With PBEsol, we obtain for Co4InO8 in F-43m a formation energy of -1.15 eV per atom.